aluminium arsenide (F4̄3m, #216), 1/2[11̄0](111) slip, in the shuffle set, with 10×10²⁰ free electrons per cm³
functional: r²SCAN
slip vector magnitude: 4.016 angstrom

gallium(III) nitride (P6₃mc, #186), wurtzite structure, in shear on (11-22) along [11-2-3], other stresses relaxed
functional: RPBE
remark: not checked against measurements
engineering shear strain γ_m corresponding to the stress maximum: 24.5 %

regular B-N bond near the interface of h-BN on monolayer WSe2, 1.9 Å into the h-BN from interface 1, total charge 0, reaction: among the atoms of B-N + H2, a step that breaks H-H and forms B-H and N-H
functional: RPBE
remark: one path at one site in one model; a more direct path may be much lower; may include a change elsewhere in the stack; not checked against measurements
E_TS − E(site⁰) − E(H₂, gas): 3.42 eV

zinc-blende GeSi, interstitial tantalum (Taᵢ)
functional: DD-RSH-CAM
remark: a lower state may be missing; spin-orbit coupling matters here, and is left out; less sure for a partly filled d or f shell; a charge may not be stable; this method missed its lab check
(1+/2+) defect level above the top of the valence band: 0.12 eV
(1+/2+) defect level below the bottom of the conduction band: 0.89 eV

amorphous InGaZnO4, Ga atom (bonded to 4 O; 3.61 Å from the defect) at interstitial H (charge -1; as H on metal; nearest metals In at 1.7 Å, Ga at 1.9 Å, Ga at 2.9 Å, In at 3.4 Å and In at 3.5 Å)
functional: LAK on r2SCAN geometries
remark: such values missed their lab check; a learned potential made the glass; usually not the lowest form at this charge; the sign means little, as η is near 1
⁷¹Ga C_Q: 16.2 MHz

O vacancy capturing one H in amorphous Ga-Zn-O (Ga:Zn = 2:1), charge +1, with H bonded to Zn at 1.63 Å, Ga at 1.79 Å, and 2.39 Å from the nearest O
functional: r²SCAN
remark: a learned potential made the glass; this method's wavenumbers just missed their lab check
highest-frequency H vibrational mode (harmonic): 1686 cm⁻¹
Bader charge of the hydrogen atom: -0.47 e

polar o-phase (Pca21) HfO₂ (111) film with 2 layers of metal ions and vacuum on both sides, polar axis c, with 4 × (O replaced by 2 F) on each face per 45 Å² cell, faces named by its polarization as cut
functional: LDA on r2SCAN+rVV10 geometries
remark: not checked against measurements; the film left that phase as it relaxed, and what it became depends on the search; the phase may yet survive in DFT
area-normalized excess energy ΔE/2A (average of both faces, relative to the crystal and free HF and H₂O at 0 K): -1.097 J m-2
energy above the monoclinic bulk (space group P21/c), with HF and H₂O referenced to the free molecules at 0 K: -720.6 meV per cation
reaction energy relative to the bare film per O replaced by 2 F, consuming HF and releasing H₂O (negative if favorable): -1.838 eV
vacuum level offset ΔE_vac (positive polar face minus negative polar face): -0.24 eV

InF₃ (011̄2), reaction In(acac)3* → In vacancy + In(acac)3(g) at a top In atom (originally bonded to 6 F), 1.17 nm² cell
functional: ωB97M-V//r2SCAN+rVV10
remark: not checked against measurements; a state may be metastable; crowded by its periodic images
E_des of the etch product: 2.82 eV

ruthenium monoaluminide (Pm3̄m, #221), random vacancies on the Al sublattice, 6.1 per 100 lattice sites, or 12% of the Al sites
functional: GGA-PBEsol
remark: run without spin, though such a defect may be magnetic
density of states at the Fermi level: 0.87 states/(eV atom)

amorphous SiO2 with 4.1 OH per nm², reaction O-H* + SiH3Cl → O-SiH3* + HCl, 1.45 nm² cell, gas at 10 Pa
functional: transition-state theory on HSE06-D3(BJ)//r2SCAN+rVV10
remark: r2SCAN+rVV10 missed its lab check on sticking probabilities; one patch of a glass that a learned potential made; the adsorbed and transition states count from slightly different forms of the surface; the reference surface relaxed to a lower form; the slab has a lower form
activation energy of the reaction from the adsorbed state, from the local Arrhenius slope at 250 °C: 1.09 eV
log10 of the rate constant from the adsorbed state in s⁻¹ at 250 °C: 0.8

gas-phase EI fragmentation pathway Al(SH)₃ + e⁻ → [Al(SH)₂]⁺ + SH + 2e⁻
functional: PBE0-D3(BJ)//ωB97X-D3(BJ)
remark: not checked against measurements
thermodynamic threshold (T = 0 K): 11.09 eV

gas-phase dissociative ionization e⁻ + Mo(NtBu)(NMe2)2 → Mo(NtBu)(NMe2) + NMe2⁺ + 2 e⁻
functional: r2SCAN-D4//ωB97X-D3(BJ)
remark: not checked against measurements; a ground state's spin is unsure; the ion is taken intact, though it has a lower isomer
thermodynamic threshold (T = 0 K): 11.46 eV